formula  case  functional  remark  maximum adsorption-induced C–H bond length change [Å]
RuCp2 adsorbed on bare Si0.5Ge0.5(100), with buckled dimers (p(2×2))  coverage 0.82 per nm², intact  r²SCAN+rVV10  partly dissociated, with a bond stretched by over 18%; one random arrangement of the alloy  0.021